Calculated properties

formula; case; method; remark; electron affinity [eV]
MgPbO2; freestanding sheet, under an in-plane biaxial strain of +3%; rSCAN; doubtful; 1.9